With rev-vdW-DF2//r2SCAN+rVV10, we obtain for the reaction SiH2I2(g) → SiH2I* + I* (dissociative adsorption; SiH2I goes to the Si rest atom and I to the Si adatom) at an adatom and the nearest rest atom (bare Si and bare Si) on clean silicon (111) surface with a 2×2 array of adatoms (in-plane supercell area 1.54 nm²) (remark: r2SCAN+rVV10 missed its lab check on barriers) an activation barrier relative to the adsorbed state of 0.28 eV, an E<sub>TS</sub> relative to separated reactants of -0.34 eV, a reverse activation barrier E<sub>a</sub>(rev) of 1.93 eV and an overall barrier height, largest energy difference between any state and a later, higher one of 0.28 eV. With rev-vdW-DF2//r2SCAN+rVV10, we obtain for the reaction O-SbCl2* + H2O + H2O → O-SbCl(OH)* + HCl + H2O (co-reactant's ligand exchange; following O-H* + SbCl3 → O-SbCl2* + HCl; the grafted Sb is bonded to one O of the surface) on α-cristobalite SiO<sub>2</sub>(101) with single silanols (one OH per surface Si) at 4.9 per nm² (in-plane supercell area 1.63 nm²) (remark: r2SCAN+rVV10 missed its lab check on barriers; the saddle may be that of another motion) an activation barrier relative to the adsorbed state of 0.64 eV, an E<sub>TS</sub> relative to separated reactants of -0.58 eV, a reverse barrier relative to an intermediate state of 0.45 eV and an overall energy barrier including desorption (largest rise from any state to a later one) of 1.77 eV. With r2SCAN+rVV10, we obtain for the reaction NH2* + H2O2 → OOH* + NH3 (surface group's replacement) on β-Si<sub>3</sub>N<sub>4</sub>(0001) slab with 6.0 NH<sub>2</sub> and 6.0 NH surface sites per nm² (A<sub>cell</sub> = 1.50 nm²) (remark: not checked against measurements; a higher saddle may lie on the way; the saddle covers only part of the step) an energy barrier relative to the adsorbed reactants of 1.49 eV, a TS energy relative to isolated reactants of 0.77 eV and an activation barrier for the reverse reaction, starting from the adsorbed products of 1.53 eV. Calculations on the reaction Si3H8(g) → Si3H7* + H* (dissociative adsorption) at two bonded surface atoms (bare Ge and bare Ge) on H/Ge(110) surface, H-covered everywhere but the reaction site (in-plane supercell area 1.36 nm²) with HSE06-D3(BJ)//r2SCAN+rVV10 with a ωB97M-V cluster correction (remark: r2SCAN+rVV10 missed its lab check on barriers; a lower path may exist) yield an activation barrier relative to the adsorbed state of 1.04 eV, an E<sub>TS</sub> relative to separated reactants of 0.38 eV, a reverse activation barrier E<sub>a</sub>(rev) of 2.35 eV and an overall barrier height, largest energy difference between any state and a later, higher one of 1.04 eV. With r2SCAN+rVV10, we obtain for the etch step H(g) → H (on the site's neighbour Si), with none of the surface's bonds parted (the first reaction of H• near the Ge-Si back bond of (*Ge)(*Si)GeH2; once the site has reacted with 1 H2) on Si<sub>0.5</sub>Ge<sub>0.5</sub>(100)-2×1 with one H saturating the dangling bond of each dimer atom (near the site: one Si that starts bonded to Si at 2.35, Si at 2.37, Si at 2.38 and Ge at 2.39 Å, 1.22 nm² cell) (remark: this method missed its lab check on barriers; another bond may react more easily; no saddle was found; one random arrangement of the alloy; semilocal DFT tends to lower or remove radicals' barriers) an activation energy relative to the start of the reaction path of 0.00 eV.